α-cristobalite SiO2 (101) slab, OCH3 coverage 4.9 nm⁻², etch step (*O)3Si(OCH3) + HF(g) → (*O)2SiF(OCH3) + *OH (HF breaking the Si-O back bond), 1.63 nm² cell by r2SCAN+rVV10 (remark: the product has a lower form) -> length of the new Si-F bond in the product 1.60 Å, length of the new O-H bond in the product 0.96 Å